Calculated properties

At the r2SCAN+rVV10 level, the AlAsO<sub>4</sub>(1 0 0) surface (space group I-4, no. 82) shows an electron affinity (semilocal DFT) of 5.21 eV and a VBM depth below vacuum (semi-local functional) of 10.53 eV.
According to r2SCAN+rVV10, the CsPrHgSe<sub>3</sub>(0 1 0) surface (space group Cmcm, no. 63) (remark: 4f levels left out) has an electron affinity (semilocal DFT) of 1.63 eV and a VBM depth below vacuum (semi-local functional) of 3.39 eV.